First-principles data

PBEsol ΔSCF on r2SCAN+rVV10 geometries predicts that a W atom (bonded to 6 F, and to O of the surface) of intact adsorbed WF6 on bare (-111) surface of monoclinic ZrO2 (coverage 0.75 per nm²) (remark: not checked against measurements; at best metastable, as a reacted form is lower; less sure, as electrons probably drifted into a level that the hole pulls down; less sure for a transition metal in a compound) has a core-level W 4f7/2 binding-energy shift (relative to W bonded to 6 F in gaseous WF6) of -3.11 eV.
r2SCAN ΔSCF on r2SCAN+rVV10 geometries predicts that a W atom (in C8H18N2W; bonded to 2 N, and to 2 O of the surface) of the adsorbed product of the step O-H* + O-W(NtBu)2(NMe2)* → (O)2W(NtBu)2* + HNMe2 (earlier: W(NtBu)2(NMe2)2 binds at O-H and loses NMe2 as HNMe2) on amorphous InGaZnO4 with 6.9 OH per nm² (coverage 0.86 per nm²) (remark: not checked against measurements; one small patch, and a learned potential made the glass; the surface is metastable, as it has a lower form; the product may have lower forms; less sure for a transition metal in a compound) has a core-level W 4f7/2 binding-energy shift (relative to W bonded to 4 N in gaseous W(NtBu)2(NMe2)2) of 0.47 eV, an initial-state part of the W 4f7/2 shift (relative to W bonded to 4 N in gaseous W(NtBu)2(NMe2)2) of 1.14 eV and a final-state (screening) part of the W 4f7/2 shift (relative to W bonded to 4 N in gaseous W(NtBu)2(NMe2)2) of -0.67 eV.
HSE06 ΔSCF on r2SCAN+rVV10 geometries gives a W atom (in F5W; bonded to 5 F, and to O of the surface) of the adsorbed product of the step O-H* + WF6 → O-WF5* + HF on Ge(100)-(2×1):H,OH with one of each on every dimer and all OH along the same edge of the row (coverage 0.78 per nm²) (remark: not checked against measurements; the product may have lower forms; less sure, as electrons probably drifted into a level that the hole pulls down; less sure for a transition metal in a compound) a core-level W 4f7/2 binding-energy shift (relative to W bonded to 6 F in gaseous WF6) of -5.17 eV.